Computed values

diamond cubic elemental silicon, iron substitutional, charge -1, spin 5/2, about Td symmetry, nucleus: Si with 4 Si at 2.35 to 2.36 Å, 7.7 Å from the atom with the most spin, mean of 12 alike
functional: HSE06
atomic spin population (Voronoi partitioning): 0.007 electrons
s-orbital spin population in the atom's PAW sphere: 0.001 electrons
local p-channel spin population (PAW-sphere projection): 0.003 electrons